compound, space group, functional, result
Y3ScPd4, Pmmm, DFT (r2SCAN), field gradient Vzz (Sc) -0.88 ×10²¹ V/m²; field gradient's asymmetry (Sc) 0.97; quadrupole coupling size (Sc) 4.71 MHz; highest NQR line (Sc) 0.907 MHz
Mg6Cu16Si7-type Ge₇Hf₆Ni₁₆, -, DFT (r2SCAN), shear modulus 96.1 GPa; Young's modulus 248 GPa; Poisson ratio 0.29; density 11 g/cm³; hydrostatic bulk modulus 199 GPa; universal anisotropy index 0.00
As₄La₂Sn, "P4̄m2, No. 115", r²SCAN+rVV10, plasma frequency 3.65 eV; rms Fermi velocity 7.21 ×10⁵ m/s; resistivity times mean free path 29.4 ×10⁻¹⁶ Ω m²; lowest plasma frequency 1.72 eV; highest plasma frequency 4.30 eV; resistivity times mean free path along best axis 22.4 ×10⁻¹⁶ Ω m²
KAgY2F8, Pmmm, DFT (r2SCAN), energy of formation -3.67 eV per atom